First-principles data

| Crystal | Space group | Case | Theory | Remark | Result |
|---|---|---|---|---|---|
| bond scission of adsorbed HCOO that gives CO2* and H* on nickel (111) | - | - | rev-vdW-DF2 | this method missed its lab check | forward activation barrier from the adsorbed reactant 0.99 eV |
| wurtzite GaN | P63mc | Ru on Ga's site, net spin 1 μB at charge 0 and 2 μB at charge -1, in a metastable form at charge -1 | HISS | a lower electronic state was found; this method missed its lab check | acceptor ionization energy (0/-1) 3.24 eV; trap depth Ec − Et (0/-1) 0.82 eV |